Task: estimate the r2SCAN on HSE06 geometries result for Fe on Ga's site next to Si on Ga's site in wurtzite GaN [P63mc] (charge +1, spin 5/2, about C1 symmetry, nucleus: Ga with 4 N at 1.95 Å, 3.2 Å from the atom with the most spin) (remark: the isotropic part lacks core polarization; in a test radical the isotropic part was over 25% off the all-electron value).
Answer: isotropic hyperfine parameter a(⁶⁹Ga) 7.71 MHz and anisotropic part (A∥ − a_iso)/2 of the ⁶⁹Ga hyperfine interaction 1.11 MHz

Task: estimate the HSE06 result for a Hf–Be defect pair (Hf_{Ga}–Be_{Ga}) in monoclinic Ga2O3 (charge +1, spin 1/2, on the Ga site with 4 O at a mean 1.84 Å and the Ga site with 6 O at a mean 2.00 Å, about C1 symmetry, nucleus: Ga with 6 O at 1.92 to 2.11 Å, 2.11 Å from the atom with the most spin) (remark: the isotropic part lacks core polarization).
Answer: isotropic hyperfine parameter a(⁶⁹Ga) -45.8 MHz and anisotropic part (A∥ − a_iso)/2 of the ⁶⁹Ga hyperfine interaction -0.80 MHz